{"formula": "Ca3LaFe8As8", "sg": "P4/mmm", "case": "(001) surface", "xc": "r²SCAN", "surface energy [J/m²]": 0.6}
{"formula": "Mg2SnSiN4", "sg": "Pc", "case": "(230) surface", "xc": "r²SCAN", "remark": "may be polar", "surface energy [J/m²]": 2.1}
{"formula": "NiTi4Te8", "sg": "P3m1", "case": "(0001) surface, slab: large", "xc": "the study of adsorption in BEEF-vdW (on RPBE's structures)", "spread of the adsorption energy of Cl over BEEF-vdW's ensemble [eV]": 0.13}
{"formula": "orthorhombic GdAlO3", "case": "ion: H, by: interstitial, directions: 1", "xc": "a search for hops corrected in HSE06 (with a learned potential, which alone relaxed some or all structures)", "migration barrier for interstitial H along the easiest path, by HSE06 [eV]": 0.51}
{"formula": "orthorhombic Lu2Co3O7", "sg": "Pnnm", "xc": "r²SCAN", "formation energy [eV per atom]": -2.3}
{"formula": "orthorhombic MgZnSiO4", "sg": "I212121", "xc": "HSE06", "theoretical band gap [eV]": 5.4}
{"formula": "rhombohedral Y2Zn16Al", "sg": "R3m", "xc": "r²SCAN", "net magnetic moment [μB per atom]": 0.0}
{"formula": "monoclinic BaLa7Sb6", "sg": "P21", "xc": "r2SCAN+rVV10", "formation energy [eV per atom]": -1.3}